First-principles data

At the DFT-r2SCAN level, the (100) surface of Sc2Ru3Al (Cmmm) (6.5 Å film) shows a workfunction of 4.4 eV.
According to DFT-PBEsol, Mg$_{2}$Pb$_{3}$Se$_{3}$TeS (Imm2, No. 44) has a mean atomic volume of 26 Å3/atom.
According to DFT (LDA), Ga at the Zn position in Rb$_{2}$ZnAsH (P2$_{1}$/m, No. 11) (1 in 6) has a total magnetic moment per cell of 1 Bohr magnetons and a highest spin magnetic moment among all atomic sites of 0.323 Bohr magnetons.
According to HISS, a (10$\bar{1}$0)-oriented Cd$_{3}$S$_{2}$Te surface (P6$_{3}$mc, No. 186) (11.1 Å film) has an E$_{vac}$ − E$_{CBM}$ of 4.0 eV.
At the DFT-HSE06 level, Al at the Ge position in GeTe$_{2}$ (I$\bar{4}$, No. 82) (1 in 10) (remark: doubtful: it includes the strain energy of another functional's geometry) shows a substitutional energy of -0.7 eV.
At the HSE12 level, a neutral vacant Ta site in Ta$_{2}$NbN$_{3}$ (P6$_{3}$/mmc, No. 194) (48-atom cell) shows an electronic density of states near the Fermi level (within about 0.4 eV) of 0.205 states/eV per atom.
At the HISS level, a (110)-oriented V$_{3}$W$_{5}$ surface (P4/mmm, No. 123) (10.9 Å film) shows an electronic density of states near the Fermi level (within about 0.2 eV) of 0.556 states/eV per atom.
According to DFT-PBEsol, Sr$_{3}$Mg$_{3}$Sn$_{2}$O (P1, No. 1) has an average nearest-neighbor distance for magnesium atoms of 2.106 angstrom.
According to vdW-DF2, In substituting for Pd in Ag2PdSn (P-6m2) (1 in 9) (remark: doubtful: it includes the strain energy of another functional's geometry) has a substitutional energy of -0.6 eV.
According to PET-OMat-S (machine-learned potential), a neutral interstitial Cu atom in HgZn$_{2}$SeTe$_{2}$ (P3m1, No. 156) (36-atom cell, from the pure elements) has an E$_{f}$ of 1.0 eV.
According to HISS, a (101)-oriented Lu$_{2}$MoO$_{6}$ surface (I$\bar{4}$2m, No. 121) (15.4 Å film) has a calculated band gap of 5.3 eV.
According to DFT-PBEsol, SrAs$_{2}$Se$_{4}$ (P1, No. 1) has a bulk modulus B of 19 GPa.
At the N12 level, a neutral Cu-on-Si antisite defect (4-fold site) in Ca$_{2}$Cu$_{4}$ZnSi$_{3}$ (P$\bar{4}$m2, No. 115) (30-atom cell, from the pure elements) (remark: doubtful: it includes the strain energy of another functional's geometry) shows an E$_{f}$ of 1.1 eV.
According to r²SCAN+D3(BJ)-ATM+SOC, CsI$_{2}$ (C2/m, No. 12) has an E$_{form}$ of -1.4 eV/atom.
According to BEEF-vdW, a (110)-oriented beta-BaZrF$_{6}$ surface (6.3 Å film) has a calculated band gap of 6.3 eV.
According to HISS+SOC, the (100) surface of Nb2Au (P4/nmm) (8.4 Å film) has a calculated band gap of 0.0 eV.